Calculated properties

compound	functional	remark	electron injection barrier [eV]	hole injection barrier [eV]
HfTe$_2$(0001) contact to CdGeAs$_2$(110)	r²SCAN+rVV10 with HSE06 band edges	this method failed a lab check: a barrier's change between two metals on one substrate	0.22	0.23
ZrAl$_3$(001) contact to ZnSe$_2$(100)	r²SCAN+rVV10 with HSE06 band edges	this method failed a lab check: a barrier's change between two metals on one substrate	1.16	0.49
ScAu/SiGe(110) metal-semiconductor junction	r²SCAN with HSE06 band edges	this method failed its lab check	0.49	0.54
ErGa3 on InP(110)	r²SCAN with HSE06 band edges	this method failed its lab check; 4f levels left out	0.11	1.23